Simulation summary

Formula; System; Method; Remark; Result
bare Ru(0001) surface; "O atom (in C4CrO4; bonded to C; one of 2 alike) of reacted Cr(CO)6 (split into C4CrO4 (on Ru) and 2 × CO (on Ru)), adsorbate coverage of 0.99 per nm²"; RPBE ΔSCF on r2SCAN+rVV10 geometries; "not checked against measurements; other products may be lower; a charge-transfer final state, so the main line may lie higher"; BE(O 1s) + Φ(adsorbate-free surface) − BE(O 1s, O bonded to C in Cr(CO)6 gas) -3.06 eV
SiI4* → SiI3* + I* on the Si-terminated tetragonal MoSi2(112) surface; -; harmonic transition-state theory on rev-vdW-DF2; "this method missed its lab check on barriers; the saddle is mainly another motion than the bond's breaking"; "log10(k_rev/s⁻¹) at 300 °C, per site at unit coverages 3.4; log10 of the reactive sticking coefficient at 300 °C 0.0"
Si3N4; PKA on the N sublattice, β-Si3N4 structure, on a threefold axis, bonded to 3 Si, 182-atom cell at 0 K, kicked along [-0.81 1 -0.19 -0.42], 18° from pointing at a bonded neighbour, on a line that passes 0.6 Å from the Si atom 1.6 Å ahead, one trajectory after a recoil of 32.6 eV; r2SCAN meta-GGA; not checked against measurements; max. PE over trajectory frames (perfect lattice taken as zero) 26.19 eV
gas-phase reaction Ga(NEt2) → Ga + NEt2; -; a collision-limit estimate on PBE0-D3(BJ); not checked against measurements; "log10 of the upper limit to the high-pressure-limit rate constant (s⁻¹) at 200 °C -15.2; log10 of the upper limit to the high-pressure-limit rate constant (s⁻¹) at 300 °C -9.6; log10 of the upper limit to the high-pressure-limit rate constant (s⁻¹) at 400 °C -5.7"